At the PBEsol+U+V (U and V by linear response) level, SrCaCo(PO4)2 (P-1) (element: Co) shows a largest moment of an atom by PBEsol+U+V of 2.57 μB.
According to PBEsol+U+V (U and V by linear response), Cu2HgO4 (I41/a) (element: Cu) has a largest moment of an atom by PBEsol+U+V of 0.00 μB.
At the PBEsol+U+V (U and V by linear response) level, KGdCuO3 (C2/m) (element: Cu) shows a largest moment of an atom by PBEsol+U+V of 6.78 μB.
According to PBEsol+U+V (U and V by linear response), orthorhombic NdFeO3 (element: Fe) (remark: 4f moments left out) has a largest moment of an atom by PBEsol+U+V of 3.88 μB.
According to PBEsol+U+V (U and V by linear response), triclinic NiV2O6 (element: Ni) has a largest moment of an atom by PBEsol+U+V of 1.71 μB.